Computed values

crystal; space group; system; experiment; theory; remark; result
Ge2Mo; -; (001) slab, about 8 Å thick; -; DFT (PBE); -; N(E) within ~0.2 eV of E_F 0.692 states/eV per atom
MoNi2Pt2Ti; Cm, monoclinic; (010) surface plane, 6.8 Å film; -; r2SCAN meta-GGA; doubtful: it includes the strain energy of another functional's geometry; surface energy 2.53 J m-2
S2Se4Sn3; Cm, monoclinic; atomically thin sheet, 1 layer; -; PBE+D3(BJ); doubtful; electron affinity (EA) 5.09 eV
CN3Nb4; Pm-3m, cubic; -; -; DFT (PBE); -; E_form -1.04 eV per atom
GeO4Si; P21212, orthorhombic; (010) surface plane, 9.4 Å film; -; PET-OMat-S (machine-learned potential); -; surface energy 0.99 J m-2
AgIr; P4/mmm, tetragonal; -; -; DFT (PBEsol); doubtful: it includes the strain energy of another functional's geometry; mixing enthalpy (reference states: Ir and Ag, both in space group Fm-3m) 591.0 meV atom⁻¹
alpha-FeO4S; Cmcm, orthorhombic; -; -; PBE+U; -; net magnetic moment μ 0.67 μB per atom
InGaAs2; P3m1; neutral In-on-As antisite (next to 3 Ga and 1 In), 36-atom cell; -; HSE06 hybrid DFT; -; max. atomic spin moment m_s 0.000 μ_B
Ag4O4W; I4/mmm, tetragonal; (001) surface plane, 7.3 Å film; -; r2SCAN meta-GGA; -; "average nearest-neighbor distance ⟨d_NN⟩ 2.109 angstrom; slab thickness between the outermost nuclei 5.104 angstrom; minimum distance between any two atoms 1.878 angstrom"
NaScHgCd; P4mm; -; -; DFT-LDA; -; "N(E) within ~0.2 eV of E_F 0.761 states/eV per atom; Fermi-surface average of v_F 3.785 10⁵ m/s"
L21 Au2InLu; -; (110) surface plane, 7.4 Å film; -; DFT (PBEsol); doubtful: it includes the strain energy of another functional's geometry; surface energy 1.32 J m-2
Co4MnNi3; P-4m2, tetragonal; -; -; WC; -; "N(E) within ~0.4 eV of E_F 1.139 states/eV per atom; spin polarization near the Fermi level -24.57 %; max. atomic spin moment m_s 2.845 μ_B"
LiNaNb2O6; R3, rhombohedral; -; -; r2SCANh; -; "calculated largest energy gap near the Fermi level 4.435 eV; calculated gap between the highest occupied and lowest unoccupied levels 4.435 eV"
HfPb2Si3N8; Pm; -; -; SevenNet-l3i5 (machine-learned potential); -; V/N 13.9 A^3/atom
GeSi2Sn; P3m1, trigonal; Ga-on-Si substitution (next to 1 Si and 3 Sn), 1 in 18; -; DFT (PBE); -; energy of substitution 0.09 eV
AlGaN2; P3m1, trigonal; (11-20) surface plane, 6.2 Å film; -; HSE06@PBE; -; valence band maximum below the vacuum level 6.67 eV
Ba3In2O6; I4/mmm, tetragonal; -; -; DFT (PBEsol); -; E_form -2.24 eV per atom
S2Sb2SnTe2; R-3m, rhombohedral; neutral Te vacancy, 28-atom cell, from the pure elements; -; DFT-LDA; doubtful: it includes the strain energy of another functional's geometry; E_form 1.08 eV
GaIn2LuO6; R3, rhombohedral; -; -; DFT (PBE); doubtful: it includes the strain energy of another functional's geometry; ΔH_mix relative to GaIn3O6 (R3) and GaLu3O6 (R3) 7.911 meV atom⁻¹
B1 CsI; -; -; CsI (Pm-3m): band gap = 6.2 eV; DFT (PBE); -; "calculated largest energy gap near the Fermi level 4.024 eV; calculated gap between the highest occupied and lowest unoccupied levels 4.024 eV"
monoclinic O2Zr; P21/c, monoclinic; (010) surface plane, 5.2 Å film; O2Zr (monoclinic, P21/c): mean surface energy = 2.9 J/m² (surface enthalpy, hydrated surface, averaged over facets, calorimetry on nanoparticles); SevenNet-l3i5 (machine-learned potential); -; surface energy 1.97 J m-2
MgCd2O3; P-3m1; (10-10) surface, 5.6 Å film; -; DFT (PBEsol); -; calculated E_g^dir 0.941 eV
BRbSe3; P21/c, monoclinic; -; -; r2SCAN meta-GGA; -; minimum distance between any two atoms 2.046 angstrom
AuSn2; I4/mmm; (001) surface, 6.5 Å film; -; DFT-LDA; -; work function φ 4.67 eV